The (001) surface of CaZr2Ir2 (I4/mmm) was studied in RPBE, where its DFT-RPBE adsorption energy E_ads of H equals -0.541 eV.

Within RPBE, Ti2GeSi3 (C2221) is found to have a DFT-RPBE adsorption energy E_ads of H of -0.105 eV.

The (100) surface of Ti3InB (Pm-3m) was studied in RPBE, where its DFT-RPBE adsorption energy E_ads of H equals -0.78 eV.

The (11-20) surface of WFe2 (P63/mmc) was studied in RPBE, where its DFT-RPBE adsorption energy E_ads of H equals -0.564 eV.

Within RPBE, the (101) surface of ScCoGe (Pnma) is found to have a DFT-RPBE adsorption energy E_ads of H of -0.87 eV, an adsorption energy of OH calculated with the RPBE functional of -1.65 eV and a difference in adsorption energy (H minus OH) calculated with the RPBE functional of 0.78 eV.

A (001) slab of Al₂OsW₂ (I4/mmm) (slab: large) was studied in RPBE, where its DFT-RPBE adsorption energy E_ads of H equals -0.76 eV, its adsorption energy of OH calculated with the RPBE functional equals -1.658 eV and its difference in adsorption energy (H minus OH) calculated with the RPBE functional equals 0.90 eV.

Within RPBE, a (001) slab of NbS₄Ta (Pm) is found to have a DFT-RPBE adsorption energy E_ads of H of 0.08 eV.

A (011) slab of CoNi₃Si₄ (Pm) was studied in RPBE, where its DFT-RPBE adsorption energy E_ads of H equals -0.514 eV, its adsorption energy of CO calculated with the RPBE functional equals -1.08 eV and its difference in adsorption energy (H minus CO) calculated with the RPBE functional equals 0.57 eV.

Within RPBE, a (0001) slab of Cr₃FeO₈Zn₂ (R3̄m) is found to have a DFT-RPBE adsorption energy E_ads of H of -0.22 eV.

Within RPBE, the (0001) surface of Bi2MgTe4 (R-3m) is found to have a DFT-RPBE adsorption energy E_ads of H of 1.42 eV.

Within RPBE, the (111) surface of MnPd3Ge2 (Pnma) is found to have a DFT-RPBE adsorption energy E_ads of H of -0.06 eV, an adsorption energy of OH calculated with the RPBE functional of -0.57 eV and a difference in adsorption energy (H minus OH) calculated with the RPBE functional of 0.51 eV.

A (0001) slab of AlB₈Ta₃ (P6/mmm) was studied in RPBE, where its DFT-RPBE adsorption energy E_ads of H equals -0.27 eV.